DFT results

| crystal | case | method | remark | ¹⁷O C_Q [MHz] |
|---|---|---|---|---|
| a-InGaZnO₄ at a low density of 5.24 g/cm³ | O atom (bonded to 1 In, 1 Ga and 2 Zn; 2.81 Å from the defect) at an O vacancy holding one H (charge +1; as H on metal; the missing O was bonded to 1 In, 2 Ga and 1 Zn; nearest metals Ga at 2.0 Å, Ga at 2.0 Å, Zn at 2.1 Å, In at 2.4 Å and Zn at 3.7 Å) | LAK on r2SCAN geometries | such values missed their lab check; a learned potential made the glass; the structure isn't a minimum in HSE06 | -3.19 |